Zr2Si (I4/mcm), stoichiometric crystal
functional: PBEsol + transition-state theory with r2SCAN vibrations
remark: the same calculation in r2SCAN missed its lab check on diffusion in compounds; a lower path may exist
E_a(Zr, ∥ c, 300 °C) for net transport, non-tracer: 5.52 eV
log10 of the mass-transport (non-tracer) diffusion coefficient of Zr along the c axis in cm²/s at 100 °C: -74.8
log10 of the mass-transport (non-tracer) diffusion coefficient of Zr along the c axis in cm²/s at 300 °C: -48.8
log10 of the mass-transport (non-tracer) diffusion coefficient of Zr along the c axis in cm²/s at 400 °C: -41.6

AlZr (Cmcm), stoichiometric crystal
functional: PBEsol + transition-state theory with r2SCAN vibrations
remark: the same calculation in r2SCAN missed its lab check on diffusion in compounds; a lower path may exist
local Arrhenius slope at 300 °C, as an activation energy, of the net-transport (not tracer) diffusivity of Zr in the b direction: 4.41 eV
log10 of the mass-transport (non-tracer) diffusion coefficient of Zr along the b axis in cm²/s at 100 °C: -59.7
log10 of the mass-transport (non-tracer) diffusion coefficient of Zr along the b axis in cm²/s at 300 °C: -38.9
log10 of the mass-transport (non-tracer) diffusion coefficient of Zr along the b axis in cm²/s at 400 °C: -33.2